With r²SCAN, we obtain for Mg6Zn6In in Immm a bandwidth of hyperbolic dispersion of 0.00 eV and an absorptive part ε_2 of the interband dielectric function averaged from 800 to 2500 nm of 76.

Calculations on AcAgOS in P4/nmm, #129 with r2SCAN shifted to the HSE06 gap yield a refractive index in the long-wavelength limit of 2.40, an electronic dielectric constant of 5.77, a real part of the complex refractive index at 589 nm of 2.58, a long-wavelength Δn of 0.012, a birefringence Δn at 589 nm of 0.066 and a direct optical absorption onset E_onset at 1 μm⁻¹ of 2.23 eV.

Calculations on NpRbS₂ in P6₃/mmc, #194 with r2SCAN+rVV10 shifted to the HSE06 gap yield a refractive index in the long-wavelength limit of 2.45, an electronic dielectric constant of 5.98, a long-wavelength Δn of 0.601, a birefringence Δn at 589 nm of 0.302, a direct optical absorption onset E_onset at 1 μm⁻¹ of 1.40 eV and a calculated absorption threshold measured from the band-gap energy of 0.03 eV.

With r2SCAN+U+rVV10, we obtain for Br₈CoLi₃Na₃ in R3̄m, #166 a maximum sphere-projected spin moment of 2.69 Bohr magnetons.

With r²SCAN, we obtain for the 193Ir Mössbauer spectrum of Y3IrPd2Al3 in P-62m an Ir Mössbauer shift δ (w.r.t. Ir metal) of 1.20 mm/s.

Calculations on F₁₂Mg₃NbRb₂ in R3̄m, #166 with HSE yield a calculated band gap of 2.62 eV.

Calculations on F₉Fr₃Hg₂ in P3̄m1, #164 with r²SCAN yield an average Bader charge of Fr of 0.95 e, an average Bader charge of Hg of 1.54 e and an average Bader charge of F of -0.66 e.

Calculations on Se₂V in Cmce, #64 with r2SCAN+rVV10 yield a magnetic moment per atom of 0.00 μB/atom.

Calculations on NaCuZrSe2S in Cmcm with r²SCAN yield a density-of-states mass of conduction electrons of 1.0 m_e, an effective density of states at the conduction band edge at 300 K of 2.6e+19 cm⁻³, an energy separation to the next conduction band of 0.01 eV, a m_h* of 0.53 m_e, a valence band DOS mass of 0.91 m_e and a N_V (300 K) of 2.2e+19 cm⁻³.

With r2SCAN+U, we obtain for MgMn2(BO3)2 in R-3 an average electron effective mass of 0.51 m_e.

Calculations on Ce₂N₂S in P3̄m1, #164 with r²SCAN yield a r2SCAN-calculated gap in the absence of spin-orbit effects of 1.09 eV.

With r²SCAN, we obtain for Ag₄Au₄Ga in I4/mmm, #139 an unscreened plasma energy of the conduction electrons of 7.14 eV, a minimum Drude plasma frequency over polarization directions of 7.07 eV, a plasmonic quality factor −ε_1/ε_2 at 633 nm of 2.7, a solar absorptance α_s (opaque) of 19 %, a T_lum (film thickness 10 nm) of 45 % and a bandwidth of hyperbolic dispersion of 0.00 eV.

With r²SCAN, we obtain for CaPdZn₃ in Cmcm, #63 an average Bader charge of Ca of 1.43 e, an average Bader charge of Pd of -0.98 e and an average Bader charge of Zn of -0.15 e.

Calculations on KMo₂O₁₄P₄ in P1̄, #2 with r2SCAN+U shifted to the HSE06 gap yield a refractive index in the long-wavelength limit of 1.78, an electronic dielectric constant of 3.16, a real part of the complex refractive index at 589 nm of 1.75, a long-wavelength Δn of 0.089, a birefringence Δn at 589 nm of 0.073 and a direct optical absorption onset E_onset at 1 μm⁻¹ of 1.47 eV.

Calculations on AlCo₂Sc₆ in Immm, #71 with r²SCAN yield a maximum sphere-projected spin moment of 0.33 Bohr magnetons.

With r²SCAN, we obtain for Na₂O₆PV in P2₁/c, #14 an elastic modulus c46 of -1.0 GPa.

Calculations on PSc₆Se₃Si₂ in C2/m, #12 with r²SCAN yield a shear modulus of 56.8 GPa, an elastic modulus (E) of 139 GPa, a Poisson coefficient of 0.23, a density of 4.05 g/cc, a bulk modulus under hydrostatic loading of 85.0 GPa and a universal anisotropy factor A_U of 0.36.

Calculations on CsPdNpSe3 in Cmcm with r2SCAN+rVV10 yield a plasma frequency of 1.58 eV, a root mean square (RMS) electron velocity on the Fermi surface of 2.61 ×10⁵ m/s, an interconnect figure of merit ρλ of 55.4 ×10⁻¹⁶ Ω m², a minimum plasma energy ħω_p of 0.28 eV, a largest intraband plasma frequency of 2.05 eV and a ρ × λ (best axis) of 33.9 ×10⁻¹⁶ Ω m².

With r²SCAN, we obtain for InPt₉Sn₂ in P4/mmm, #123 a volume-normalised absorption cross-section of a small spherical particle in water over 400–700 nm of 10 μm²/μm³ and a volume-normalised absorption cross-section of a small spherical particle in water over 700–1350 nm of 2.1 μm²/μm³.

With r²SCAN, we obtain for LiTiO(PO4) in P-1 a calculated band gap of 3.64 eV.

With r²SCAN, we obtain for Co₂Ti₃Zr₂ in C2/m, #12 a density of states at the Fermi energy of 1.01 per eV per atom.

With r²SCAN, we obtain for AmO₁₂P₄Rb₂ in I4̄, #82 an Am local moment of 6.35 Bohr magnetons.

With GW (G0W0@r2SCAN), we obtain for F₂Fe₂OS₂Sr₂ in I4/mmm, #139 a calculated band gap of 1.42 eV.

Calculations on Sc3IrAl3Ge2 in P-62m with r²SCAN yield a reflectance (λ = 450 nm) of 48 %, a reflectance (λ = 550 nm) of 50 %, a reflectance (λ = 633 nm) of 48 % and a reflectance (λ = 650 nm) of 47 %.